According to DFT (LDA), the (010) surface of TiW3 [Immm] (8.9 Å film) has a D(E) averaged from about 0.2 eV below to about 0.2 eV above EF of 0.993 states/eV per atom.